When MnPd4Cu2Ni2 (space group Imm2) is calculated with HSE06, the N(E) within ~0.4 eV of EF is 0.249 states/eV per atom, the spin polarisation near the Fermi level is -14.57 % and the max. atomic spin moment ms is 4.183 μ_B.
When Ag4Hg2Sn2Se7S (space group Pm) is calculated with PBEsol, the computed E_gap is 0.00 eV.
When Sb on the Al site (next to 3 C) in Al8C3N4 (space group R-3m) (sublattice concentration 1/24) is calculated with r²SCAN, the cell parameter a is 3.238 Å, the c lattice constant is 55.16 Å, the mean distance between the dopant and its 3 nearest neighbours is 2.004 Å and the change in average atomic volume is 1.177 %.
We ran PBEsol on CoCrO4 (space group Cmcm) and found that its N(E) within ~0.4 eV of EF is 0.510 states/eV per atom, its spin polarisation near the Fermi level is 22.35 % and its max. atomic spin moment ms is 0.362 μ_B.